{"formula": "TiMnTe4", "sg": "#164", "case": "neutral Vac_Mn defect, simulation box of 24 atoms", "xc": "r2SCAN+rVV10", "average outward displacement of the defect's nearest neighbors [Å]": 0.000, "maximum host-atom displacement [Å]": 0.074}
{"formula": "TiV3In2C2", "sg": "P3m1", "case": "neutral V vacancy (site 1 of 3), 32-atom cell", "xc": "r2SCAN meta-GGA", "average outward displacement of the defect's nearest neighbors [Å]": 0.037, "maximum host-atom displacement [Å]": 0.099}
{"formula": "Pd5CuSn2", "sg": "#55", "case": "neutral Vac_Pd defect (site 3 of 3), simulation box of 32 atoms", "xc": "r2SCAN meta-GGA", "average outward displacement of the defect's nearest neighbors [Å]": -0.035, "maximum host-atom displacement [Å]": 0.076}
{"formula": "Mg2MnRh3", "sg": "#123", "case": "neutral Vac_Mg defect, simulation box of 24 atoms", "xc": "DFT (PBEsol)", "average outward displacement of the defect's nearest neighbors [Å]": -0.074, "maximum host-atom displacement [Å]": 0.173}
{"formula": "PtGaGe", "sg": "F-43m", "case": "neutral Ge-on-Ga antisite, 24-atom cell", "xc": "r2SCAN meta-GGA", "average outward displacement of the defect's nearest neighbors [Å]": -0.007, "maximum host-atom displacement [Å]": 0.029}
{"formula": "SrLaTeSe", "sg": "#160", "case": "neutral Vac_Se defect, simulation box of 28 atoms", "xc": "r2SCAN meta-GGA", "average outward displacement of the defect's nearest neighbors [Å]": 0.014, "maximum host-atom displacement [Å]": 0.034}
{"formula": "KNa2ScBr6", "sg": "#146", "case": "neutral Vac_Na defect (site 2 of 2), simulation box of 40 atoms", "xc": "r2SCAN meta-GGA", "average outward displacement of the defect's nearest neighbors [Å]": 0.077, "maximum host-atom displacement [Å]": 0.294}
{"formula": "ordered Sb2S1.5Se1.5", "sg": "#11", "case": "neutral Vac_Sb defect (next to 5 S and 1 Se), simulation box of 40 atoms", "xc": "r2SCAN+D3(BJ)", "average outward displacement of the defect's nearest neighbors [Å]": 0.087, "maximum host-atom displacement [Å]": 0.671}
{"formula": "NbMoPt2Al4", "sg": "#25", "case": "neutral Nb_Mo defect, simulation box of 32 atoms", "xc": "r2SCAN meta-GGA", "average outward displacement of the defect's nearest neighbors [Å]": 0.065, "maximum host-atom displacement [Å]": 0.939}
{"formula": "La3Sb2S", "sg": "#164", "case": "neutral Vac_S defect, simulation box of 24 atoms", "xc": "r2SCAN meta-GGA", "average outward displacement of the defect's nearest neighbors [Å]": 0.067, "maximum host-atom displacement [Å]": 0.068}
{"formula": "HfRhNiSn", "sg": "#216", "case": "neutral Hf_Ni defect, simulation box of 32 atoms", "xc": "r2SCAN meta-GGA", "average outward displacement of the defect's nearest neighbors [Å]": 0.094, "maximum host-atom displacement [Å]": 0.111}
{"formula": "MoRuRhCo", "sg": "#6", "case": "neutral Vac_Ru defect (next to 2 Co, 4 Mo, 4 Rh and 2 Ru), simulation box of 32 atoms", "xc": "r2SCAN meta-GGA", "average outward displacement of the defect's nearest neighbors [Å]": -0.035, "maximum host-atom displacement [Å]": 0.082}
{"formula": "La4SbTe7", "sg": "#115", "case": "neutral Vac_Te defect (site 3 of 5), simulation box of 24 atoms", "xc": "r2SCAN meta-GGA", "average outward displacement of the defect's nearest neighbors [Å]": 0.008, "maximum host-atom displacement [Å]": 0.060}
{"formula": "Au4Ga3Sn3", "sg": "#156", "case": "neutral Au_Sn defect (site 1 of 3), simulation box of 40 atoms", "xc": "r2SCAN meta-GGA", "average outward displacement of the defect's nearest neighbors [Å]": 0.047, "maximum host-atom displacement [Å]": 0.194}
{"formula": "Ba3Sr3Ca8", "sg": "#2", "case": "neutral Ba_Ca defect (next to 4 Ba, 6 Ca and 2 Sr), simulation box of 28 atoms", "xc": "r2SCAN meta-GGA", "average outward displacement of the defect's nearest neighbors [Å]": 0.075, "maximum host-atom displacement [Å]": 0.101}
{"formula": "ordered Hf0.75Ti0.25SSe", "sg": "#164", "case": "neutral Vac_Se defect (next to 3 Ti), simulation box of 36 atoms", "xc": "r2SCAN+D3(BJ)", "average outward displacement of the defect's nearest neighbors [Å]": 0.349, "maximum host-atom displacement [Å]": 0.376}
{"formula": "ordered Cd0.25Zn0.75Se0.5Te0.5", "sg": "#38", "case": "neutral Se_Te defect (next to 2 Cd and 2 Zn), simulation box of 32 atoms", "xc": "r2SCAN meta-GGA", "average outward displacement of the defect's nearest neighbors [Å]": -0.132, "maximum host-atom displacement [Å]": 0.152}
{"formula": "Si6Ge5Sn", "sg": "#115", "case": "neutral Sn_Ge defect (site 1 of 3), simulation box of 24 atoms", "xc": "r2SCAN meta-GGA", "average outward displacement of the defect's nearest neighbors [Å]": 0.124, "maximum host-atom displacement [Å]": 0.125}
{"formula": "In4GaAl2As7", "sg": "#1", "case": "neutral Al_As defect (site 7 of 7), simulation box of 28 atoms", "xc": "DFT (PBEsol)", "average outward displacement of the defect's nearest neighbors [Å]": 0.045, "maximum host-atom displacement [Å]": 0.138}
{"formula": "ScAg2Zn", "sg": "#99", "case": "neutral Ag_Sc defect, simulation box of 32 atoms", "xc": "r2SCAN meta-GGA", "average outward displacement of the defect's nearest neighbors [Å]": -0.032, "maximum host-atom displacement [Å]": 0.070}
{"formula": "ordered GaAs0.75Sb0.25", "sg": "#25", "case": "neutral Vac_As defect (site 2 of 2), simulation box of 32 atoms", "xc": "r2SCAN meta-GGA", "average outward displacement of the defect's nearest neighbors [Å]": -0.183, "maximum host-atom displacement [Å]": 0.572}
{"formula": "UNi4Zn", "sg": "#216", "case": "neutral Vac_Zn defect, simulation box of 24 atoms", "xc": "r2SCAN meta-GGA", "average outward displacement of the defect's nearest neighbors [Å]": -0.024, "maximum host-atom displacement [Å]": 0.163}
{"formula": "Mg3Y3PdCuAl", "sg": "P3", "case": "neutral Pd-on-Mg antisite, 27-atom cell", "xc": "r2SCAN meta-GGA", "average outward displacement of the defect's nearest neighbors [Å]": -0.061, "maximum host-atom displacement [Å]": 0.141}
{"formula": "V3Pd5", "sg": "#65", "case": "neutral Va_V defect (next to 8 Pd and 4 V), simulation box of 32 atoms", "xc": "r2SCAN meta-GGA", "remark": "doubtful: the cells may be in different spin or electronic states, so their differences needn't come from the stated change", "average outward displacement of the defect's nearest neighbors [Å]": -0.027, "maximum host-atom displacement [Å]": 0.137}